At the rev-vdW-DF2 level, c-C(CHCH)CCCHCHCH/Mo(321) shows a d_min(C–Mo), adsorbate C to surface Mo of 2.15 Å, a d_min(H–Mo), adsorbate H to surface Mo of 1.98 Å, an intra-adsorbate C–H bond length of 1.16 Å and a maximum C-C bond length within the adsorbate of 1.48 Å.